crystal, theory, remark, saddle-point energy with the helper on the nitride surface [eV], additive-assisted transition-state energy on oxide [eV]
"HF with trifluoroacetic acid, 270 °C, 3000 Pa", B3LYP-D3(BJ), "the pressure is the additive's, beside 1,000 Pa of HF", -0.46, 0.26